First-principles data

Crystal & Case & Theory & Remark & ⁷⁵As NQCC [MHz] & Spin-up minus spin-down electron count in the atom's Voronoi cell [electrons] \\
\hline
gallium arsenide & gallium vacancy neighboring boron replacing gallium, charge 0, spin 3/2, about Cs symmetry, nucleus: As with 1 B at 2.13 Å and 2 Ga at 2.49 to 2.50 Å, with the most spin & PBEsol on HSE06 geometries & the ground state is unsure; not a gapped ground state in this method & 27.6 & 0.412 \\